DFT results

Th2NbB6C3 [P6/mmm] was studied in DFT (PBEsol), where its formation energy equals -0.58 eV per atom. Fe3Zn2 [R-3m] was studied in r2SCAN meta-GGA, where its formation energy equals 0.17 eV per atom.